crystal & symmetry & system & theory & remark & result & lab value \\
\hline
rubidium platinum chromium selenide Rb2PtCr2Se4 & Fmmm & - & a test of r²SCAN+rVV10's magnetic order (no splitting calculated) & not an altermagnet & mean AM spin splitting at the HSE06 level 0.000 eV & - \\
lanthanum magnesium gallium telluride LaMgGaTe4 & I222 & - & r²SCAN+rVV10 & - & ρ 5.58 g/cc; energy above the lowest-energy combination of other phases 73 meV/atom; crystal binding energy relative to isolated atoms 3.77 eV per atom & - \\
copper cobalt gold selenide CuCoAuSe3 & P2_1/c & - & r²SCAN+rVV10 & - & V/N 17.7 Å3/atom & - \\
Co3Ni intermetallic & P6_3/mmc & - & DFT (PBEsol) & - & ρ 9.43 g/cc; energy above the lowest-energy combination of other phases -11 meV/atom; density of states at the Fermi level 0.62 per eV per atom & - \\
MgCo4Ni8Zn3 intermetallic & Pm-3m & - & r2SCAN meta-GGA & - & V/N 11.5 Å3/atom & - \\
nickel antimonide Ni11Sb & P-3m1 & - & DFT (PBEsol) & - & bulk elastic modulus 214 GPa & - \\
chromium ruthenium sulfide Cr2RuS5 & P2_1/c & - & r²SCAN+rVV10 & - & calculated minimum direct band gap 0.44 eV & - \\
Bi2MnHfS6 & P21/c & - & r²SCAN+rVV10 & - & largest atom-resolved magnetic moment 4.22 μB; E(lowest non-FM order) − E(FM) -21 meV per magnetic atom & - \\
RbAgSnBi2 & I4/mmm & - & r2SCAN meta-GGA & - & E_form -0.10 eV per atom & - \\
CaIrO3F & Pnn2 & - & r2SCAN meta-GGA & - & V/N 11.8 Å3/atom & - \\
Rb3SbTe4 & R3c & - & r²SCAN+rVV10 & - & E_form -0.81 eV per atom & - \\
Mg2SiO4 & Fddd & - & r2SCAN meta-GGA & - & E_form -2.99 eV per atom & Mg2SiO4 (forsterite, Pnma): formation enthalpy -2176.9 kJ/mol (298 K) \\
BiCoGeO5 & P2_1/c & - & r²SCAN+U+rVV10 & - & calculated minimum direct band gap 1.68 eV & - \\
vanadium selenide VSe5 & C2 & - & HSE06 hybrid DFT & - & calculated band gap E_g 1.56 eV & - \\
AgSiTe2 & P2_1/c & spin-restricted & r²SCAN+rVV10 & - & E_form -0.08 eV per atom & - \\
indium vanadium oxide InVO3 & Cc & - & r²SCAN+U & - & rigidity modulus 74 GPa; modulus of elasticity 198 GPa & - \\
GeSiSe4 & P2_1/c & - & r2SCAN meta-GGA & - & V/N 31.5 Å3/atom & - \\
Y4MnFe2GaO12 & P2_1/c & - & r2SCAN meta-GGA & - & V/N 11.2 Å3/atom & - \\
strontium calcium titanium oxide SrCaTiO4 & P4/nmm & compare: mixture & PBEsol against the same mixture relaxed again & - & PBEsol energy relative to the mixture of competing phases 42 meV/atom & - \\
barium indium antimonide Ba3In2Sb4 & Pnma & spin-restricted & r2SCAN meta-GGA & - & calculated minimum direct band gap 0.38 eV & - \\
Ga2O3 & Immm & - & DD-RSH-CAM with spin-orbit coupling & - & calculated DD-RSH-CAM minimum direct gap minus fundamental gap 0.00 eV & - \\
KFe5O8 & P4332 & - & r²SCAN+U & - & largest atom-resolved magnetic moment 3.90 μB; magnetisation μ_0M 0.37 T; E(lowest non-FM order) − E(FM) -253 meV per magnetic atom & - \\
IrWSe5 & P1 & - & r²SCAN+rVV10 & - & V/N 22.1 Å3/atom & - \\
tantalum tungsten oxide Ta2WO7 & C2/c & - & r²SCAN+rVV10 & - & E_form -2.75 eV per atom & - \\